compound & system & theory & remark & log10 of the uptake selectivity for W(110) over HfO2 (ratio of rates) at 250 °C & log10 of the uptake selectivity for W(110) over HfO2 (ratio of rates) at 400 °C & log10 of the uptake selectivity for W(110) over HfO2 (ratio of rates) at 550 °C \\
\hline
bare W(110) surface relative to amorphous HfO2 with 6.7 OH nm⁻² & initial uptake of MoO2Cl2 after the inhibitor butanal (100 Pa; a layer with a one-molecule gap in each cell wherever it stays), under 10 Pa of precursor & transition-state theory on optB88-vdW//r2SCAN+rVV10 (no better than guessing on published processes) & r2SCAN+rVV10 missed its lab check on sticking probabilities; first steps on ideal surfaces, not a film's selectivity; one patch of a glass that a learned potential made; this approach missed its lab check on selectivity; uptake on HfO2 is rough; uptake on W(110) may be too high & 0.0 & 0.0 & 0.1 \\